Calculated properties

DFT-r2SCAN run on GaIn₃IrSr [Pmma, No. 51] finished: shear modulus = 39.3 GPa, Young's modulus = 99.0 GPa, Poisson ratio = 0.26, density = 8.41 g/cm³, hydrostatic bulk modulus = 68.2 GPa, universal anisotropy index = 0.50
DFT-r2SCAN run on Ba₃IrO₆Sr [R3̄c, No. 167] finished: shear modulus = 45.0 GPa, Young's modulus = 117 GPa, Poisson ratio = 0.30, density = 7.08 g/cm³, hydrostatic bulk modulus = 97.6 GPa, universal anisotropy index = 0.22